Simulation summary

PtCo4Pd intermetallic (P2/m) / PBEsol+DMFT / largest paramagnetic-state d-shell local moment at long times: 1.205 μ_B / largest instantaneous d-shell magnetic moment: 1.767 μ_B / mass enhancement factor: 2.831
L12 titanium trialuminide (Pm-3m), +3% shear, axes [110] and [001] / PBEsol+DMFT / largest paramagnetic-state d-shell local moment at long times: 0.150 μ_B / largest instantaneous d-shell magnetic moment: 1.655 μ_B / mass enhancement factor: 1.129
HP-LaPdSn, uniaxially strained by +4.5% along [11-20] / PBEsol+DMFT / largest paramagnetic-state d-shell local moment at long times: 0.016 μ_B / largest instantaneous d-shell magnetic moment: 0.739 μ_B / mass enhancement factor: 1.006
TiSiC2 (P-4m2), uniaxial ε_[001] = +2%, ε⊥ = 0 / PBEsol+DMFT / largest paramagnetic-state d-shell local moment at long times: 0.043 μ_B / largest instantaneous d-shell magnetic moment: 1.459 μ_B
Ni4Ag intermetallic (R-3m), at the lattice parameters of Pd4Ag / PBEsol+DMFT / largest paramagnetic-state d-shell local moment at long times: 0.636 μ_B / largest instantaneous d-shell magnetic moment: 1.053 μ_B / mass enhancement factor: 4.099
RhCo7 intermetallic (Fm-3m), at the lattice parameters of RhCu7 / PBEsol+DMFT / largest paramagnetic-state d-shell local moment at long times: 1.086 μ_B / largest instantaneous d-shell magnetic moment: 1.717 μ_B / mass enhancement factor: 2.707
Cd3Mn2SeTe4 (I-4m2), at the lattice parameters of Cd3Zn2SeTe4 / PBEsol+DMFT / largest paramagnetic-state d-shell local moment at long times: 4.803 μ_B / largest instantaneous d-shell magnetic moment: 4.823 μ_B
Ir2RhAg intermetallic (Pmm2) / PBEsol+DMFT / largest paramagnetic-state d-shell local moment at long times: 0.108 μ_B / largest instantaneous d-shell magnetic moment: 1.260 μ_B / mass enhancement factor: 1.069
MoMn2Pt intermetallic (P4/mmm), at the lattice parameters of CrMn2Pt / PBEsol+DMFT / largest paramagnetic-state d-shell local moment at long times: 0.904 μ_B / largest instantaneous d-shell magnetic moment: 2.194 μ_B / mass enhancement factor: 2.078
Ru2Rh intermetallic (P63/mmc) / PBEsol+DMFT / largest paramagnetic-state d-shell local moment at long times: 0.106 μ_B / largest instantaneous d-shell magnetic moment: 1.601 μ_B / mass enhancement factor: 1.194
MoMn2Al intermetallic (Fm-3m), -1.5% equibiaxial strain in (001) / PBEsol+DMFT / largest paramagnetic-state d-shell local moment at long times: 1.264 μ_B / largest instantaneous d-shell magnetic moment: 2.384 μ_B / mass enhancement factor: 2.467
Lu3FeSb (lutetium iron antimonide) (P4/mmm), at the lattice parameters of La3FeSb / PBEsol+DMFT / largest paramagnetic-state d-shell local moment at long times: 0.447 μ_B / largest instantaneous d-shell magnetic moment: 1.723 μ_B / mass enhancement factor: 1.246